Compound	Symmetry	Method	Remark	Formation energy per atom [eV atom⁻¹]
orthorhombic MgGeN$_2$	Pna2$_1$, no. 33	rev-vdW-DF2	doubtful: it includes the strain energy of another functional's geometry	-0.73